DFT results

CaZnAgSi2 (space group #119) by GGA-PBEsol → minimum optical phonon frequency ω_min at the Γ point (imaginary modes negative) 88.54 cm⁻¹, phonon-limited in-plane resistivity ρab at room temperature 10.89 uOhm cm, phonon resistivity ρph parallel to c at room temperature 12.82 uOhm cm, electron-phonon coupling parameter 0.252, electronic MFP λe (T = 300 K) 17.87 nm
Hg5S4Se (space group #139) by PET-OMAD-S (machine-learned potential) → minimum optical phonon frequency ω_min at the Γ point (imaginary modes negative) 27.08 cm⁻¹
Sb3AsNb4O16 (space group #1) by r²SCAN → minimum optical phonon frequency ω_min at the Γ point (imaginary modes negative) 64.54 cm⁻¹, average high-frequency dielectric constant 5.130, isotropically averaged refractive index n(λ → ∞) 2.265
wurtzite CdS (space group P63mc), -2% uniaxial strain along [11-20] by r²SCAN → minimum optical phonon frequency ω_min at the Γ point (imaginary modes negative) 40.40 cm⁻¹, average lattice thermal conductivity at room temperature 13.66 W m-1 K-1, lattice thermal conductivity perpendicular to the c axis at room temperature 13.44 W m-1 K-1, c-axis phonon thermal conductivity κph at room temperature 14.10 W m-1 K-1, isotropic average of the lattice thermal conductivity tensor at room temperature in the absence of isotopic disorder 14.36 W m-1 K-1; vs measured: unstrained CdS (P63mc): thermal conductivity 15.9 W/(m K) (287 K), thermal conductivity 20 W/(m K) (along c, 300 K); unstrained CdS (greenockite, P63mc): thermal conductivity 14 W/(m K) (in the basal plane)
InCu2Sb (space group #166) by GGA-PBEsol → minimum optical phonon frequency ω_min at the Γ point (imaginary modes negative) 80.81 cm⁻¹
BSiSbN4 (space group #146) by PET-OMat-S (machine-learned potential) → minimum optical phonon frequency ω_min at the Γ point (imaginary modes negative) -74.62 cm⁻¹
MgSeO4 (space group #63) by GGA-PBEsol → minimum optical phonon frequency ω_min at the Γ point (imaginary modes negative) 114.4 cm⁻¹, average lattice thermal conductivity at room temperature 7.514 W m-1 K-1, isotropic average of the lattice thermal conductivity tensor at room temperature in the absence of isotopic disorder 7.605 W m-1 K-1
In3Ga2N5 (space group #119) by GFN1-xTB (tight binding) → minimum optical phonon frequency ω_min at the Γ point (imaginary modes negative) 61.41 cm⁻¹
Ir4Cu3 (space group #146), at 5 GPa by CHGNet 0.3.0 (machine-learned potential) → minimum optical phonon frequency ω_min at the Γ point (imaginary modes negative) 32.93 cm⁻¹
Mg4ZnS5 (space group #160), with the lattice vectors of Mg4ZnSe5 by r²SCAN → minimum optical phonon frequency ω_min at the Γ point (imaginary modes negative) 50.67 cm⁻¹, average high-frequency dielectric constant 4.069, isotropically averaged refractive index n(λ → ∞) 2.017, Δn (ne − no) -0.029
SrV2O6 (space group #12), (010)-plane biaxial strain: +1.6% by r²SCAN+D3(BJ) → minimum optical phonon frequency ω_min at the Γ point (imaginary modes negative) 85.31 cm⁻¹, average high-frequency dielectric constant 4.511, isotropically averaged refractive index n(λ → ∞) 2.124
VGa2F4 (space group #139) by GGA-PBEsol → minimum optical phonon frequency ω_min at the Γ point (imaginary modes negative) 44.50 cm⁻¹